Calculated properties

hafnium diboride (HfB₂) (space group P6/mmm, #191), Ca impurity, chemical potentials bounded by the elemental phases or spontaneous vacancy formation, competing compounds not considered / RPBE on r²SCAN geometries (remark: the same calculation in r2SCAN missed its lab check; may not be converged with the cell's size; this route is in doubt) / equilibrium activation energy Q for diffusion via Hf vacancies in the Hf-rich limit, measured from its lowest-energy site: 10.69 eV / equilibrium activation energy Q for diffusion via Hf vacancies in the B-rich limit, measured from its lowest-energy site: 7.75 eV